Calculated properties

hexagonal nickel chloride (P6$_{3}$mc, no. 186), 2D sheet, 1 layer thick by TASK => harmonic mean of the directional hole effective masses 0.916 mₑ, maximum site-projected spin moment 1.598 Bohr magnetons
triclinic ordered PbSe$_{0.125}$S$_{0.125}$Te$_{0.75}$ (P$\bar{1}$, no. 2) by GGA-PBEsol (remark: doubtful: the result may have an error that comes from the set-up or the analysis) => harmonic mean of the directional hole effective masses 0.099 mₑ
rhombohedral AlPSe$_{3}$ (R3, no. 146) by r2SCAN+D3(BJ) => harmonic mean of the directional hole effective masses 0.567 mₑ
triclinic Sb$_{2}$Se$_{4}$SnTe (P1, no. 1) by r2SCAN+D3(BJ) (remark: doubtful) => harmonic mean of the directional hole effective masses 0.632 mₑ
orthorhombic ordered Mg$_{2}$Si$_{0.5}$Ge$_{0.5}$O$_{4}$ (Pmc2$_{1}$, no. 26) by GGA-PBEsol => harmonic mean of the directional hole effective masses 2.135 mₑ, enthalpy of mixing ΔH$_{mix}$ from the Pnma end members Mg$_{2}$SiO$_{4}$ and Mg$_{2}$GeO$_{4}$ 3.127 meV/atom
orthorhombic N$_{2}$NbOY (Pmc2$_{1}$, no. 26) by HSE06 (remark: doubtful) => harmonic mean of the directional hole effective masses 0.885 mₑ
Ba2WO3F4 (Cc) by GGA-PBEsol (remark: doubtful) => harmonic mean of the directional hole effective masses 2.555 mₑ
tetragonal As$_{2}$BaGe (I$\bar{4}$2d, no. 122) by r²SCAN => harmonic mean of the directional hole effective masses 0.271 mₑ, Hill-averaged shear modulus G$_{H}$ 20.03 GPa, Young's modulus (Voigt–Reuss–Hill average) 52.13 GPa, second-order elastic constant C$_{11}$ 94.83 GPa, second-order elastic constant C$_{12}$ 44.94 GPa, second-order elastic constant C$_{13}$ 26.55 GPa
monoclinic ordered W$_{0.5}$Mo$_{0.5}$S$_{1.5}$Se$_{0.5}$ (C2/m, no. 12), 2D sheet, 2L by LDA => harmonic mean of the directional hole effective masses 1.302 mₑ
monoclinic As$_{2}$BeMgP$_{2}$Si$_{2}$ (C2, no. 5) by r2SCAN-L => harmonic mean of the directional hole effective masses 0.340 mₑ, enthalpy of mixing ΔH$_{mix}$ from the I$\bar{4}$ end members MgBeSi$_{2}$As$_{4}$ and MgBeSi$_{2}$P$_{4}$ 6.811 meV/atom
orthorhombic BaO$_{6}$PbZr$_{2}$ (Imm2, no. 44) by GGA-PBEsol => harmonic mean of the directional hole effective masses 1.179 mₑ, highest Γ-point phonon frequency of the simulation cell 788.9 cm-1
RbTl2F7 (Cmmm) by GGA-PBEsol (remark: doubtful) => harmonic mean of the directional hole effective masses 3.308 mₑ
triclinic ordered YAl$_{0.75}$Ga$_{0.25}$O$_{3}$ (P$\bar{1}$, no. 2) by HLE16 (remark: doubtful) => harmonic mean of the directional hole effective masses 1.348 mₑ
monoclinic Te$_{4}$Tl$_{4}$Zr (C2/m, no. 12) by r²SCAN (remark: doubtful) => harmonic mean of the directional hole effective masses 0.486 mₑ
triclinic AlAs$_{3}$Ga$_{4}$InN$_{3}$ (P1, no. 1) by r²SCAN (remark: doubtful: the gap is so narrow that the bands may be inverted) => harmonic mean of the directional hole effective masses 0.538 mₑ
monoclinic Al$_{2}$Ga$_{3}$InSSe$_{5}$ (Cm, no. 8) by LDA => harmonic mean of the directional hole effective masses 0.300 mₑ
monoclinic ordered In$_{0.5}$Ga$_{0.5}$Te$_{0.25}$Se$_{0.5}$S$_{0.25}$ (Pm, no. 6) by PBEsol+D3(BJ) => harmonic mean of the directional hole effective masses 0.216 mₑ
monoclinic Cu$_{3}$La$_{2}$O$_{6}$Y (C2/m, no. 12) by LDA => harmonic mean of the directional hole effective masses 1.711 mₑ
tetragonal Al$_{2}$SeSn (I$\bar{4}$2d, no. 122) by GGA-PBEsol (remark: doubtful) => harmonic mean of the directional hole effective masses 0.479 mₑ
monoclinic CaCdI$_{4}$ (C2/m, no. 12) by HSEsol (remark: doubtful) => harmonic mean of the directional hole effective masses 0.834 mₑ
triclinic CdCsLiO$_{2}$ (P$\bar{1}$, no. 2) by GGA-PBEsol (remark: doubtful: it relaxed to a cell whose proportions differ from the given one's by over 8%) => harmonic mean of the directional hole effective masses 2.287 mₑ, Hill-averaged shear modulus G$_{H}$ 14.01 GPa, Young's modulus (Voigt–Reuss–Hill average) 38.32 GPa, polycrystalline Poisson's ratio ν (Hill average) 0.368, aggregate compressional wave velocity V$_{P}$ 3.475 km/s
monoclinic Ge$_{2}$Pd$_{5}$Pt$_{3}$Si$_{4}$Sn$_{2}$Zr$_{8}$ (Cm, no. 8) by r²SCAN => harmonic mean of the directional hole effective masses 0.502 mₑ, enthalpy of mixing ΔH$_{mix}$ from the Pm end members Zr$_{4}$Pt$_{4}$SnGeSi$_{2}$ and Zr$_{4}$Pd$_{4}$SnGeSi$_{2}$ -0.947 meV/atom
orthorhombic ordered Al$_{0.6}$In$_{0.4}$P$_{0.4}$Sb$_{0.6}$ (Imm2, no. 44) by r²SCAN => harmonic mean of the directional hole effective masses 0.193 mₑ, enthalpy of mixing ΔH$_{mix}$ from the Imm2 end members In$_{5}$P$_{2}$Sb$_{3}$ and Al$_{5}$P$_{2}$Sb$_{3}$ -5.338 meV/atom
monoclinic ordered Al$_{0.5}$Ga$_{0.5}$GeSe (P2/m, no. 10) by PBEsol+D3(BJ) => harmonic mean of the directional hole effective masses 0.171 mₑ
triclinic GaPSe$_{2}$Te$_{2}$ (P1, no. 1) by HSE06 (remark: doubtful) => harmonic mean of the directional hole effective masses 0.493 mₑ
monoclinic AsHRb$_{2}$Zn (P2$_{1}$/m, no. 11) by BEEF-vdW (remark: doubtful) => harmonic mean of the directional hole effective masses 1.964 mₑ
Ag₃C₆KRb₂ (C2/m) by r²SCAN => harmonic mean of the directional hole effective masses 1.002 mₑ, Hill-averaged shear modulus G$_{H}$ 14.12 GPa, Young's modulus (Voigt–Reuss–Hill average) 36.64 GPa, enthalpy of mixing ΔH$_{mix}$ from the P4/mmm end members KAgC$_{2}$ and RbAgC$_{2}$ 2.774 meV/atom, polycrystalline Poisson's ratio ν (Hill average) 0.297, aggregate compressional wave velocity V$_{P}$ 3.884 km/s
rhombohedral ClSbSe (R$\bar{3}$m, no. 166), 2D sheet, 1 layer thick by TASK => harmonic mean of the directional hole effective masses 1.078 mₑ
rhombohedral potassium niobate by r²SCAN (remark: doubtful) => harmonic mean of the directional hole effective masses 1.688 mₑ
monoclinic ordered CsI$_{1.5}$Br$_{0.5}$ (Cm, no. 8) by r²SCAN (remark: doubtful) => harmonic mean of the directional hole effective masses 0.818 mₑ
orthorhombic CsRbTe$_{3}$ (Cmc2$_{1}$, no. 36) by GGA-PBEsol => harmonic mean of the directional hole effective masses 0.510 mₑ
CdCl2-type nickel dioxide, 2D sheet, 1 layer thick by LAK => harmonic mean of the directional hole effective masses 3.417 mₑ